| Compound | Case | Method | Remark | Result |
|---|---|---|---|---|
| silicon (100) surface in the 2×1 reconstruction with one chlorine atom at each end of every dimer | etch step (*Si)2(*SiCl)Si• + COF2(g) → (*Si)2(*SiCl)SiF + COF(g) (the dangling bond taking F from COF2), in-plane cell area of 1.18 nm² | r2SCAN+rVV10 | - | Si-F distance at the transition state (a bond that the reaction forms) 1.99 Å; fluorine–carbon separation in the transition state for the bond that breaks 1.63 Å; TS imaginary frequency (lower bound) 707 cm^-1 |
| a-SiO2 (1.4 free OH nm⁻²) | etch step (*O)3Si(OH) + HF(g) + HF(g) → (*O)2SiF(OH) + *OH + HF(g) (HF breaking the Si-O back bond, with a second HF as the proton's relay), Si site, reactant r(Si-O) = 1.62, 1.64, 1.64, 1.66 Å, rupture of the 1.66 Å bond, A_cell = 1.45 nm² | r2SCAN+rVV10 | one patch of a glass that a learned potential made; one site of one small amorphous model; other bonds change too; the surface is metastable, as it has a lower form | Si-F distance at the transition state (a bond that the reaction forms) 1.91 Å; F-H distance at the transition state (a bond that the reaction forms) 1.17 Å; O-H distance at the transition state (a bond that the reaction forms) 1.19 Å; F-H distance at the transition state (a bond that the reaction breaks, shorter of two) 1.12 Å; F-H distance at the transition state (a bond that the reaction breaks, longer of two) 1.16 Å; silicon–oxygen separation in the transition state for the bond that breaks 1.89 Å |